Calculated properties

## RuRh3, film with its surfaces parallel to the (100) planes, approximately 8 Å thick, with Os on the outermost Ru sites
v2-sregTM results
density of states within about 0.2 eV of the Fermi level: 1.567 states/eV per atom

## Ag2Zn2Sn (space group #127), (101) face, 10.7-Å-thick slab
DFT-PBEsol results
remark: doubtful
density of states within about 0.2 eV of the Fermi level: 0.284 states/eV per atom

## Ti2RhN (space group R-3m), (11-20) surface, 8.7 Å film
BEEF-vdW results
density of states within about 0.2 eV of the Fermi level: 0.871 states/eV per atom

## Y3PSb2 (space group I4/mmm), (100) surface, 10.5 Å film
DFT-PBEsol results
remark: doubtful
density of states within about 0.2 eV of the Fermi level: 0.311 states/eV per atom

## TiMo2Al2, film with its surfaces parallel to the (100) planes, slab thickness of about 10 Å, surface indexed in the ordered cell
rVV10 results
density of states within about 0.2 eV of the Fermi level: 0.727 states/eV per atom

## Sc5HfN6 (space group #12), (010) face, 9.5-Å-thick slab
HSE03 results
density of states within about 0.2 eV of the Fermi level: 0.203 states/eV per atom

## TiTaWAl (space group #99), (110) face, 6.9-Å-thick slab
MS-PBEl results
density of states within about 0.2 eV of the Fermi level: 0.934 states/eV per atom

## ScTi3 (space group Pmmn), (001) surface, 5.2 Å film
hybrid DFT (HSE06) results
density of states within about 0.2 eV of the Fermi level: 1.131 states/eV per atom

## Sc2Ge (space group P4/nmm), (100) surface, 10.1 Å film
DFT (LDA) results
density of states within about 0.2 eV of the Fermi level: 1.171 states/eV per atom

## ScZrSnC (space group #187)
HSE03 results
density of states within about 0.2 eV of the Fermi level: 0.293 states/eV per atom

## Sc3Mo4 (space group #139), (100) face, 7.9-Å-thick slab
HISS results
density of states within about 0.2 eV of the Fermi level: 0.802 states/eV per atom

## Ba2Pt3, (110) film, about 7 Å thick
DFT-PBEsol results
density of states within about 0.2 eV of the Fermi level: 0.491 states/eV per atom

## ZrPdIn2 (space group #63)
r2SCAN+rVV10 results
density of states within about 0.2 eV of the Fermi level: 0.540 states/eV per atom

## NiSn, film with its surfaces parallel to the (11-20) planes, approximately 14 Å thick, with Sb on the outermost Sn sites
DFT-PBEsol results
remark: doubtful
density of states within about 0.2 eV of the Fermi level: 0.627 states/eV per atom

## YFeAl4 (space group #51), (001) face, 13.3-Å-thick slab
DFT (r2SCAN) results
density of states within about 0.2 eV of the Fermi level: 0.545 states/eV per atom

## Rh5Zn4Si (space group P4/mmm)
HISS results
density of states within about 0.2 eV of the Fermi level: 0.230 states/eV per atom

## W6Mo (space group #139)
TASK results
density of states within about 0.2 eV of the Fermi level: 0.409 states/eV per atom

## B19 MoRh (space group Pmma), (001) surface, 14.3 Å film
HISS results
density of states within about 0.2 eV of the Fermi level: 0.635 states/eV per atom

## Ni5Si (space group #189), (10-10) face, 3.7-Å-thick slab
r2SCAN+rVV10 results
density of states within about 0.2 eV of the Fermi level: 0.785 states/eV per atom
spin polarisation near the Fermi level: -51.18 %
largest spin moment on one atom: 0.606 μB

## V2MoRu3 (space group #123), (110) face, 8.2-Å-thick slab
DFT-PBEsol results
density of states within about 0.2 eV of the Fermi level: 1.055 states/eV per atom

## PdAu4In (space group C2/m), (100) surface, 17.4 Å film
r2SCAN+SOC results
density of states within about 0.2 eV of the Fermi level: 0.337 states/eV per atom

## TiNb2 (space group I4/mmm), (001) surface, 9.6 Å film
DFT-PBEsol results
density of states within about 0.2 eV of the Fermi level: 1.079 states/eV per atom

## Ti4CoAg (space group P4/mmm), (110) surface, 8.3 Å film
DFT (r2SCAN) results
density of states within about 0.2 eV of the Fermi level: 0.860 states/eV per atom
spin polarisation near the Fermi level: -5.09 %
largest spin moment on one atom: 1.277 μB

## Mg2Ir3Zn6, (100) film, about 9 Å thick (on the ordered crystal's own axes), with Ca for the outermost Mg
hybrid DFT (HSE06) results
density of states within about 0.2 eV of the Fermi level: 0.409 states/eV per atom

## Pd3Al (space group I4/mcm), (101) surface, 6.7 Å film
HISS results
density of states within about 0.2 eV of the Fermi level: 0.195 states/eV per atom

## CaY3 (space group P63/mmc), (10-11) surface, 8.5 Å film
hybrid DFT (HSE06) results
density of states within about 0.2 eV of the Fermi level: 1.516 states/eV per atom

## CoAgCu2 (space group #160), (11-20) face, 6.5-Å-thick slab
DFT (r2SCAN) results
density of states within about 0.2 eV of the Fermi level: 0.404 states/eV per atom
spin polarisation near the Fermi level: -28.81 %
largest spin moment on one atom: 2.077 μB

## ScFeSi (space group #139), (100) face, 7.7-Å-thick slab
hybrid DFT (HSE06) results
density of states within about 0.2 eV of the Fermi level: 0.319 states/eV per atom
spin polarisation near the Fermi level: -25.85 %
largest spin moment on one atom: 2.571 μB

## TiTaMoRh (space group F-43m), (110) surface, 6.6 Å film
HSEsol+SOC results
density of states within about 0.2 eV of the Fermi level: 0.550 states/eV per atom

## GdAu2Si2 (space group #139), (100) face, 4.2-Å-thick slab
PBEsol+SOC results
density of states within about 0.2 eV of the Fermi level: 0.632 states/eV per atom
largest spin moment on one atom: 6.713 μB
largest orbital moment on one atom, in size: 0.123 μB

## KCoCl3 (space group P63/mmc)
vdW-DF2 results
density of states within about 0.2 eV of the Fermi level: 0.819 states/eV per atom
spin polarisation near the Fermi level: -98.24 %
largest spin moment on one atom: 2.475 μB

## PdAu3 (space group #194), (10-10) face, 9.8-Å-thick slab
r2SCAN+SOC results
density of states within about 0.2 eV of the Fermi level: 0.310 states/eV per atom